Calculated properties

When a shorted metal-ferroelectric-metal structure of Pca2_1 Hf₀.₅Zr₀.₅O₂(001) with W(110) as top and bottom electrodes (8 cation planes thick, ordered alloy, bcc W strained to fit the film, abrupt single-domain model, polarization counted from cubic fluorite, with 1/2 O added for each outermost cation at its top interface, polarized away from the top interface, at the interface that the polarization points away from) is calculated with r2SCAN+rVV10 (remark: not checked against measurements), the surface density of contacts between the film's Zr and the electrode's W is 12.6 per nm², the length of the shortest contact between zirconium in the film and tungsten in the electrode is 3.14 Å and the mean interfacial bond length between film Zr and electrode W is 3.58 Å.